DFT results

Si_C defect near the SiO$_2$/4H-SiC(11$\bar{2}$0) interface after nitridation of the SiO$_2$, 5.3 Å into the 4H-SiC from interface 2, at a site bonded to 4 Si
functional: hybrid DFT (HSE06)
remark: one site in one model; one charge is only metastable; this method missed its lab check
optical charge-transition level from charge +2 to +1, relative to the 4H-SiC VBM: 0.15 eV
Franck-Condon shift in the final state of the +2 → +1 charge transition: 0.36 eV
optical charge-transition level from charge +1 to +2, relative to the 4H-SiC VBM: -0.47 eV
Franck-Condon shift in the final state of the +1 → +2 charge transition: 0.26 eV
mass-weighted displacement ΔQ between charge states +2 and +1: 0.9 amu^½ Å